{"compound": "C32H22CuN8O4S4", "space_group": "P1", "method": "HSE06+D3(BJ)", "remark": "doubtful", "hole mass (harmonic mean over directions) [m_e]": 7.249}